{"formula": "C15 HfW2", "sg": "Fd-3m", "case": "neutral W vacancy, 24-atom cell, W-rich", "xc": "r²SCAN+rVV10", "remark": "doubtful: it includes the strain energy of another functional's geometry", "formation energy E_f [eV]": 4.43}
{"formula": "SnSi₃O₈", "sg": "#65", "case": "neutral hydrogen at an interstitial site (Hᵢ), 24-atom cell, from the pure elements", "xc": "LDA", "remark": "doubtful: it includes the strain energy of another functional's geometry", "formation energy E_f [eV]": 2.26}
{"formula": "Ge₃Si₃N₈", "sg": "#146", "case": "neutral vacant silicon site (Vac_Si), 28-atom cell, from the pure elements", "xc": "PBEsol", "formation energy E_f [eV]": 10.27}
{"formula": "ZrNbC2", "sg": "R-3m", "case": "neutral Nb vacancy, 28-atom cell, from the pure elements", "xc": "PET-OMat-S (machine-learned potential)", "formation energy E_f [eV]": 6.12}
{"formula": "TaV₂ Laves phase", "sg": "#227", "case": "neutral vacant tantalum site (Va_Ta), 24-atom cell, Ta-rich", "xc": "r²SCAN+SOC", "remark": "doubtful: it includes the strain energy of another functional's geometry", "formation energy E_f [eV]": 5.91}
{"formula": "Ge₅SiN₈", "sg": "#216", "case": "neutral oxygen at an interstitial site (Oᵢ), 28-atom cell, from the pure elements", "xc": "r²SCAN", "remark": "doubtful: it includes the strain energy of another functional's geometry", "formation energy E_f [eV]": 1.13}
{"formula": "In2AlGaN4", "sg": "Pm", "case": "neutral N interstitial, 32-atom cell, from the pure elements", "xc": "PET-OMat-S (machine-learned potential)", "formation energy E_f [eV]": 2.99}
{"formula": "LaB₄C₂", "sg": "#123", "case": "neutral boron antisite on the carbon site (B_C), 28-atom cell, from the pure elements", "xc": "PBEsol", "remark": "doubtful: it includes the strain energy of another functional's geometry", "formation energy E_f [eV]": -2.20}
{"formula": "Li2TaNbO6", "sg": "R3", "case": "neutral Nb vacancy, 40-atom cell, from the pure elements", "xc": "SevenNet-l3i5 (machine-learned potential)", "formation energy E_f [eV]": 16.36}
{"formula": "Zr4Ru2N", "sg": "Fd-3m", "case": "neutral Ru interstitial, 28-atom cell, from the pure elements", "xc": "AM05", "remark": "doubtful: it includes the strain energy of another functional's geometry", "formation energy E_f [eV]": 4.36}
{"formula": "TaNb₃AsP₃", "sg": "#25", "case": "neutral vacant niobium site (Vac_Nb) (next to 4 As and 2 P), 32-atom cell, from the pure elements", "xc": "PBE", "remark": "doubtful: it includes the strain energy of another functional's geometry", "formation energy E_f [eV]": 3.33}
{"formula": "Ga₃AlAs₄", "sg": "#156", "case": "neutral gallium antisite on the aluminum site (Ga_Al), 32-atom cell, from the pure elements", "xc": "PBEsol", "remark": "doubtful", "formation energy E_f [eV]": 0.26}
{"formula": "MgZnO₂", "sg": "#166", "case": "neutral vacant oxygen site (Vac_O) (next to 6 Mg), 32-atom cell, from the pure elements", "xc": "r²SCAN+D3(BJ)", "remark": "doubtful: it includes the strain energy of another functional's geometry", "formation energy E_f [eV]": 7.43}
{"formula": "Ba₂SrTi₃O₉", "sg": "#99", "case": "neutral vacant titanium site (Vac_Ti) (site 1 of 3), 30-atom cell, from the pure elements", "xc": "LDA", "remark": "doubtful: it includes the strain energy of another functional's geometry", "formation energy E_f [eV]": 15.57}
{"formula": "In₄PAs₃", "sg": "#121", "case": "neutral vacant arsenic site (Vac_As) (site 2 of 2), 32-atom cell, from the pure elements", "xc": "PBEsol", "remark": "doubtful: it includes the strain energy of another functional's geometry", "formation energy E_f [eV]": 2.57}
{"formula": "SnGe₂SeTe₂", "sg": "#8", "case": "neutral vacant tellurium site (Vac_Te) (site 2 of 2), 24-atom cell, from the pure elements", "xc": "PBEsol", "formation energy E_f [eV]": 2.00}
{"formula": "willemite-II Si₃N₄", "case": "neutral hydrogen at an interstitial site (Hᵢ), 28-atom cell, N-rich", "xc": "PBEsol+D3", "remark": "doubtful: it includes the strain energy of another functional's geometry", "formation energy E_f [eV]": 2.63}
{"formula": "AlBNP", "sg": "#160", "case": "neutral vacant nitrogen site (Vac_N), 28-atom cell, from the pure elements", "xc": "PET-OMat-S+D3(BJ) (machine-learned potential)", "formation energy E_f [eV]": 4.67}
{"formula": "TaNbC", "sg": "#12", "case": "neutral vacant niobium site (Vac_Nb), under +1.5% of biaxial strain in the (11-20) plane, 24-atom cell, from the pure elements", "xc": "PET-MAD-S 1.6 (machine-learned potential)", "formation energy E_f [eV]": 4.72}
{"formula": "WMoS2Se2", "sg": "P3m1", "case": "neutral Cu interstitial, 24-atom cell, from the pure elements", "xc": "rev-vdW-DF2", "formation energy E_f [eV]": 1.20}
{"formula": "Ba2ZrNbO6", "sg": "P4/mmm", "case": "neutral Ba vacancy, 30-atom cell, from the pure elements", "xc": "PBEsol", "formation energy E_f [eV]": 3.04}
{"formula": "Cs₃P₂Cl₉", "sg": "#164", "case": "neutral vacant phosphorus site (Vac_P), 28-atom cell, from the pure elements", "xc": "vdW-DF-C09", "remark": "doubtful: it includes the strain energy of another functional's geometry", "formation energy E_f [eV]": 3.40}
{"formula": "Zn₂SnSiO₆", "sg": "#146", "case": "neutral silicon interstitial (Siᵢ), 40-atom cell, from the pure elements", "xc": "PBE+D3(BJ)", "remark": "doubtful: it includes the strain energy of another functional's geometry", "formation energy E_f [eV]": 2.90}
{"formula": "Na2Ti2Sb2O", "sg": "I4/mmm", "case": "neutral Sb interstitial, 35-atom cell, from the pure elements", "xc": "PBEsol", "formation energy E_f [eV]": 2.75}
{"formula": "HfTaC₂", "sg": "#123", "case": "neutral vacant carbon site (Vac_C) (next to 4 Hf and 2 Ta), 32-atom cell, from the pure elements", "xc": "PBEsol", "formation energy E_f [eV]": 1.23}
{"formula": "TaMo7N8", "sg": "P3m1", "case": "neutral Mo vacancy (site 3 of 3), 32-atom cell, from the pure elements", "xc": "PBE", "formation energy E_f [eV]": 0.84}
{"formula": "Ge₂STe", "sg": "#8", "case": "neutral vacant tellurium site (Vac_Te) (site 2 of 2), 32-atom cell, from the pure elements", "xc": "PET-OMAD-S (machine-learned potential)", "formation energy E_f [eV]": 1.30}
{"formula": "rock-salt InN", "case": "neutral carbon at an interstitial site (Cᵢ), 32-atom cell, In-rich", "xc": "MACE-MPA-0 (machine-learned potential)", "formation energy E_f [eV]": 2.88}
{"formula": "CuPt-ordered Ga₂AsSb", "sg": "#160", "case": "neutral lithium at an interstitial site (Liᵢ), 52-atom cell, from the pure elements", "xc": "r²SCAN", "formation energy E_f [eV]": 0.00}
{"formula": "W2Mo2S7Te", "sg": "P3m1", "case": "neutral Mo vacancy (site 1 of 2), 36-atom cell, from the pure elements", "xc": "optB88-vdW", "remark": "doubtful: it includes the strain energy of another functional's geometry", "formation energy E_f [eV]": 6.13}
{"formula": "TaC", "sg": "#194", "case": "neutral vacant carbon site (Vac_C), 32-atom cell, C-rich", "xc": "PET-OMat-S (machine-learned potential)", "formation energy E_f [eV]": 1.70}
{"formula": "Ta₅NbN₆", "sg": "#6", "case": "neutral niobium antisite on the tantalum site (Nb_Ta) (site 3 of 5), 24-atom cell, from the pure elements", "xc": "PBEsol", "formation energy E_f [eV]": 0.01}